compound & system & method & remark & result \\
\hline
SiH(NMe2)3 adsorbed on aminated monoclinic HfO2(001), with 3.8 bridging NH2 and 3.8 bridging OH per nm² & coverage 0.95 per nm², intact & rev-vdW-DF2//r2SCAN+rVV10 & not checked against measurements; the surface is metastable, as it has a lower form & energy of adsorption, negative when adsorption is favorable -0.70 eV \\
cyclic CH(CH2CH3)CH2CH2CH2CH2 adsorbed on Al-terminated NiAl(100) & - & optB88-vdW//rev-vdW-DF2 & the same calculation in rev-vdW-DF2 missed its lab check & Ead (negative = bound) -0.66 eV; formation energy w.r.t. CH4(g) + H2(g) 4.00 eV \\
MoO2I2 adsorbed on the Mo(321) surface precovered with 7.2 × 10^14 CH3/cm² & 1.11 nm² cell & r2SCAN+rVV10//rev-vdW-DF2 & the same calculation in rev-vdW-DF2 missed its lab check on clean surfaces; the layer rearranges into a higher form than its reference, and a lower one may exist; the search may have missed a lower arrangement of the layer & Ead (negative = bound) -4.22 eV \\
Al(N(CH3)2)2(Me-amd)* on Al–Ru-terminated RuAl(110) & Me-amd: N,N'-dimethylacetamidinate & r2SCAN+rVV10//rev-vdW-DF2 & the same calculation in rev-vdW-DF2 missed its lab check; the slab's lower magnetic state isn't used & Ead (negative = bound) -3.04 eV; formation energy w.r.t. Al(s) + CH4(g) + NH3(g) + H2(g) 4.72 eV \\
Al(CH3)3(ads) on F-precovered Ru(0001) with an F areal density of 11.8 × 10^14 cm⁻² & 1.02 nm² cell & RPBE//rev-vdW-DF2 & the same calculation in rev-vdW-DF2 missed its lab check on clean surfaces; it may split as it lands & Ead (negative = bound) 0.32 eV \\
adsorbed CH3 on the Ni-terminated δ-phase Ni2Si(100) slab (lattice parameters b < a < c) with a preadsorbed CO coverage of 5.7 nm⁻² & 1.05 nm² cell & r2SCAN+rVV10//rev-vdW-DF2 & the same calculation in rev-vdW-DF2 missed its lab check on clean surfaces & Ead (negative = bound) -2.10 eV; weakening of adsorption relative to the clean surface (positive if weaker) 0.05 eV \\
SF6 adsorbed on fluorinated bixbyite In2O3(111), with 3.4 bridging F per nm² & coverage 0.56 per nm², intact & HSE06-D3//r2SCAN+rVV10 & not checked against measurements & energy of adsorption, negative when adsorption is favorable -0.40 eV \\
CH3OH adsorbed on Rh(100) & - & optB88-vdW//rev-vdW-DF2 & the same calculation in rev-vdW-DF2 missed its lab check & Ead (negative = bound) -0.71 eV; formation energy relative to CH4(g), H2O(g) and H2(g) 0.44 eV \\